First-principles data

Formula & Space group & System & Method & Result \\
\hline
ordered Hf$_{0.5}$Zr$_{0.5}$S$_2$ & #10 & neutral interstitial S (S$_{\mathrm{i}}$), 24-atom cell & PBE+D3(BJ) & computed largest energy gap near the Fermi level 0.949 eV; computed energy gap between occupied and unoccupied states 0.949 eV \\
NaAgCO3 & P63/mmc & - & PBE & average volume per atom 13.1 Å^3/atom \\